Calculated properties

At the DFT (r2SCAN) level, Co2Si-type Pd2Sn shows an elastic stiffness constant C44 of 13.3 GPa, an elastic stiffness constant C55 of 22.5 GPa and an elastic stiffness constant C66 of 10.3 GPa.

According to DFT (r2SCAN), ScCoNiSi2 in #119 has a resistivity × MFP, worst axis of 14.5 ×10⁻¹⁶ Ω m² and a charge-current spin polarization Pj of 27 %.